DFT results

Calculations on the AlB2PAs2(100) surface in No. 44 (7.0 Å thick film) with DFT (PBEsol) yield a theoretical minimum vertical band gap of 0.532 eV.
With HISS, we obtain for the ZnMgS2(010) surface in No. 62 (7.3 Å thick film) (remark: doubtful: the cells may differ in a second way, such as a distortion that only some of them made, so their differences needn't come from the stated change) a theoretical minimum vertical band gap of 4.411 eV.